{"compound": "amorphous InGaZnO4 of low density (5.53 g/cm³)", "system": "O atom (bonded to 2 In and 2 Zn; 3.39 Å from the defect) at an O vacancy (charge 0; the missing O was bonded to 2 In and 1 Ga; nearest metals In at 1.9 Å, In at 2.0 Å, Ga at 2.9 Å, Zn at 3.9 Å and Zn at 4.0 Å)", "method": "r2SCAN", "remark": "not checked against measurements; a learned potential made the glass; with the core hole its sign may differ", "initial-state oxygen 1s core-electron binding energy minus its mean value in the film without defects [eV]": -0.23, "ΔEB(O 1s, initial state) with respect to the same site in the defect-free cell [eV]": -0.05}